Calculated properties

DFT (r2SCAN) predicts that tetragonal Fe₅B₃(114) in I4/mcm has an E_surf of 2.72 J m⁻².
r2SCAN+U gives triclinic SrGdCoMnO₆ in P1 a magnetization M of 1.40 μ_B/atom.
DFT (r2SCAN) predicts that orthorhombic Ta₂VNi₆Ga₃ in Cmcm has a crystal density of 10.31 g/cm³, an E_hull (compound itself excluded from the hull) of 26 meV per atom, a cohesive energy (E_coh) of 5.11 eV/atom and a D(E_F) of 0.49 per eV per atom.
DFT (r2SCAN) predicts that tetragonal Co₄Rh in I4/m has a crystal density of 9.65 g/cm³, a cohesive energy (E_coh) of 4.86 eV/atom and a D(E_F) of 0.748 per eV per atom.
DFT (r2SCAN) gives MgNb in P4/nmm a V/N of 20.4 Å³/atom.
DFT (r2SCAN) gives triclinic KMoO₂ in P1̄ a theoretical minimum direct energy gap of 1.71 eV.
DFT (r2SCAN) predicts that orthorhombic SrPtAs₂O₅ in Pnma has a crystal density of 5.45 g/cm³, an E_hull (compound itself excluded from the hull) of 39 meV per atom and a cohesive energy (E_coh) of 4.77 eV/atom.
r2SCAN+rVV10 gives Th3IrH4O4 in Amm2 a V/N of 11.9 Å³/atom.